When NbNiB (C2/m) is calculated with r2SCAN, the colour CIELAB (L*) is 76, the colour CIELAB (a*) is 1, the colour CIELAB (b*) is -1 and the colour CIELAB (C*) is 2.
We ran r2SCAN on PtCuZn$_6$ (R$\bar{3}$m) and found that its colour CIELAB (L*) is 84, its colour CIELAB (a*) is -3, its colour CIELAB (b*) is 4 and its colour CIELAB (C*) is 5.